Compound	Space group	Case	Method	Remark	Result
Sc- and V-codoped o-Hf₀.₅Zr₀.₅O₂ (Pca2₁), Sc at 9.38% and V at 9.38% of the cation sublattice	-	stress-free, one quasi-random Hf13Zr13Sc3V3O64 cell, single domain, axis 1 the long one and 3 along the polarization as counted from fluorite	hybrid DFT (HSE06)	not checked against measurements	piezoelectric tensor component e31 -1.27 C/m2; piezoelectric tensor component e32 -0.92 C/m2; piezoelectric tensor component e15 -0.58 C/m2; piezoelectric tensor component e24 0.23 C/m2
non-crystalline Zr₂Al₂O₇	-	reaction Al-O + HCl → Al-Cl + H-O of one molecule with one Al-O bond, at one 1.81 Å bond picked as typical, with the attacked Al bonded to 5 O, and the leaving O to 1 Al and 2 Zr at angles of 101° and 125° to the bond	r²SCAN+rVV10	a learned potential made the glass; the molecule falls apart with no barrier; the attacked bond doesn't fully break	calculated HOMO–LUMO gap of the product cell at Γ 3.68 eV
splitting of surface-bound Al(CH₃)Cl₂ into surface-bound Al(CH₃)Cl and Cl on the Al/Co-terminated (110) face of CoAl already carrying 13.2 adsorbed aluminum atoms per square nanometer	-	0.91 nm² cell	rev-vdW-DF2	this method missed its lab check on clean surfaces' barriers; a bond is so stretched that an adsorbate may be little more than its pieces; the saddle has no imaginary mode on a rigid slab; a reactant or product has no intact minimum; further bonds break past the saddle	forward activation barrier from the adsorbed reactant 0.30 eV
gas-phase reaction [B(SiH3)3]2 → 2 B(SiH3)3	-	-	a collision-limit estimate on PBE0-D3(BJ)	not checked against measurements	upper-bound log10 k(p→∞) at 200 °C, with k in s⁻¹ -7.9; upper-bound log10 k(p→∞) at 300 °C, with k in s⁻¹ -3.1; upper-bound log10 k(p→∞) at 400 °C, with k in s⁻¹ 0.3
perovskite (SrTiO₃)_8 containing 1 Sr-site Ba and 1 Ti-site Hf	-	one quasi-random cell, stress-free, space group R3, pseudocubic axes a ≤ b ≤ c	DFT (PBEsol)	the same calculation in r2SCAN+rVV10 missed its lab check; the cell is polar, so this may be a frozen ferroelectric's response; omits the quantum motion that keeps real SrTiO3 non-polar	soft-mode frequency (E ∥ a) 82 1/cm; polar soft-mode frequency ωSM along b 82 1/cm; wavenumber of the soft transverse optical phonon polarised along c 82 1/cm; a-axis soft-mode contribution normalized to the a-axis ionic dielectric constant 0.11; fraction of the b-axis ionic permittivity due to the soft mode 0.11; soft-mode fraction of the ionic dielectric tensor component ε_ion,cc 0.11
diamond cubic silicon	#227	nickel-gallium pair (Niᵢ–Ga_Si), charge 0, spin 1/2, about Cs symmetry, nucleus: Si with 4 Si at 2.36 Å, 5.88 Å from the atom with the most spin, mean of 2 alike	PBEsol on HSE06 geometries	-	spin-up minus spin-down electron count in the atom's Voronoi cell 0.018 electrons
HfO₂ (hafnium oxide)	#29	zirconium-fluorine pair (Zr_Hf–F_O), in its lowest form at each charge	hybrid DFT (HSE06)	not checked against measurements	shift of the defect formation energy on -1.5% hydrostatic volume change, q = +1, Fermi level pinned at the valence band maximum 17 meV; shift of the defect formation energy on +1.5% hydrostatic volume change, q = +1, Fermi level pinned at the valence band maximum -24 meV; strain-induced shift in formation energy under -2% in-plane biaxial strain on (001), q = +1, EF = E_VBM 52 meV; strain-induced shift in formation energy under +2% in-plane biaxial strain on (001), q = +1, EF = E_VBM -53 meV; change in defect formation energy at -1% strain under uniaxial stress along [100], charge state +1, Fermi level at the VBM 26 meV; change in defect formation energy at +1% strain under uniaxial stress along [100], charge state +1, Fermi level at the VBM -26 meV
chromium at the (112̄4)[11̄00] symmetric tilt grain boundary in hcp ruthenium	-	substituting on the most compressed Ru site, one solute atom per 0.65 nm²	DFT (r2SCAN)	this method missed its lab check	E_seg vs. substitutional solute in bulk Ru (E_seg < 0: segregation favored) -0.10 eV
ZrN (zirconium nitride)	#225	V_N–B complex, B next to 6 Zr	r²SCAN+rVV10 on rescaled r²SCAN geometries	not checked against measurements	Eb of interstitial B to the vacancy (no ZPE, Eb > 0 for attraction) 4.80 eV; zero-point-corrected vacancy binding energy E_bind of interstitial B (ZPE from r2SCAN, positive when binding is favorable) 4.81 eV
Ga on Al's site near the interface of Al2O3 on Al0.25Ga0.75N(0001)	-	4.8 Å into the amorphous Al2O3 from interface 1, the Ga face, (0001), of Al0.25Ga0.75N against Al2O3, at a site bonded to 4 O	hybrid DFT (HSE06)	one site in one model; one charge is only metastable; the glass itself may hold the carrier; this method missed its lab check	Fermi level above the amorphous Al₂O₃ VBM at which charge states 0 and -2 have equal formation energy 4.40 eV; depth of the (0/-2) defect level below the conduction band edge of amorphous Al₂O₃ 1.04 eV
In-Ga-Zn oxide (amorphous, 3:1:1 metal atomic ratio)	-	O atom (bonded to 2 In, 1 Ga and 1 Zn; 2.71 Å from the defect) at interstitial H (charge -1; as a hydroxyl; nearest metals Zn at 2.3 Å, In at 2.4 Å, In at 2.5 Å, In at 3.0 Å and In at 3.2 Å)	LAK on r²SCAN geometries	such values missed their lab check; a learned potential made the glass; it may ionize in a larger cell; metals trap two of the electrons, and in HSE06 such forms are almost never as stable as charge +1	¹⁷O quadrupolar coupling constant C_Q 1.63 MHz
In-Ga-Zn oxide (amorphous, 2:3:1 metal atomic ratio)	-	O atom (of a hydroxyl; neighbours Zn at 2.02 Å (which has 4 O), In at 2.19 Å (6 O), In at 2.25 Å (6 O); H at 1.017 Å; 1.02 Å from the defect) at interstitial H (charge +1; as a hydroxyl; nearest metals Ga at 2.5 Å, In at 2.6 Å, Zn at 2.7 Å, In at 2.8 Å and Ga at 2.8 Å)	DFT (r2SCAN)	not checked against measurements; a learned potential made the glass; without the cell's charged background, about 0.2 eV higher per unit of positive charge; with the core hole its sign may differ	O 1s binding energy shift in the initial-state approximation, relative to the O mean in the pristine film 0.77 eV; initial-state O 1s core-level binding energy shift relative to the same atom in the defect-free structure 1.20 eV
amorphous Ga2O3	-	O atom (neighbours Ga at 1.85 Å (which has 4 O), Ga at 1.85 Å (5 O), Ga at 2.06 Å (4 O); 2.12 Å from the defect) at an O vacancy holding two H (charge 0; as two H on metals; the missing O was bonded to 3 Ga; nearest metals Ga at 1.6 Å, Ga at 2.0 Å, Ga at 2.1 Å, Ga at 3.0 Å and Ga at 3.6 Å)	DFT (r2SCAN)	such values missed their lab check; a learned potential made the glass	¹⁷O quadrupolar coupling constant C_Q 4.47 MHz; electric-field-gradient (EFG) asymmetry η 0.41
Rh(100) surface reaction between an adsorbed hfac ligand and NH₃* that produces H(hfac)* and NH₂*	-	Hhfac: hexafluoroacetylacetone (enol), hfac: hexafluoroacetylacetonate	harmonic transition-state theory on RPBE//rev-vdW-DF2	a lower minimum lies just before the saddle	common logarithm of the rate constant of the forward reaction in s⁻¹ per site, at 200 °C and unit coverages 2.6; common logarithm of the rate constant of the forward reaction in s⁻¹ per site, at 300 °C and unit coverages 4.1; common logarithm of the rate constant of the forward reaction in s⁻¹ per site, at 400 °C and unit coverages 5.1
the gas-phase dissociative electron attachment e⁻ + SeCl(NEt2) → SeCl⁻ + NEt2	-	-	CCSD(T)//ωB97X-D3(BJ)	not checked against measurements	thermochemical threshold Eth(0 K) -0.05 eV
reaction SiH3Cl* → SiH3* + Cl* on Si-terminated PtSi(011) (axes b < a < c) precovered with 6.3 Cl per nm²	-	1.58 nm² cell	harmonic transition-state theory on RPBE//rev-vdW-DF2	the layer rearranges into a higher form than its reference, and a lower one may exist; the surface itself rearranges	log10 of the backward rate constant in site⁻¹ s⁻¹ at 300 °C and unit coverages -0.1